First-principles data

Crystal & Space group & System & Theory & Result \\
\hline
orthorhombic Ag$_3$GeS$_4$ (110) surface & Pmn2$_1$ & 10.2 Å film & vdW-DF-cx & ionization energy 5.7 eV \\
VWGe4 & C2/m & - & PET-MAD-S 1.6 (machine-learned potential) & shear modulus (Hill average) 132.3 GPa; Young's modulus (Hill average) 309.7 GPa; Poisson's ratio (Hill average) 0.170; longitudinal speed of sound in a polycrystal 5.802 km/s; transverse speed of sound in a polycrystal 3.658 km/s; elastic Debye temperature 489.3 K \\
orthorhombic Ru$_2$ScKO$_6$ (100) surface & Imm2 & 5.6 Å film & HSE06 & net magnetic moment 0.4 μB/atom \\
KCN & Pmmn & (001) surface, 15.8 Å film & PBEsol+D3(BJ) & ionization energy 6.4 eV \\